LAK on r2SCAN geometries predicts that an O atom (bonded to 3 Ga; 3.30 Å from the defect) at an O vacancy (charge 0; the missing O was bonded to 3 Ga; nearest metals Ga at 1.4 Å, Ga at 1.6 Å, Ga at 2.1 Å, Ga at 3.0 Å and Ga at 3.4 Å) in a-Ga₂O₃ (remark: such values missed their lab check; a learned potential made the glass) has a ¹⁷O quadrupole coupling C_Q (eQV_zz/h) of 5.91 MHz.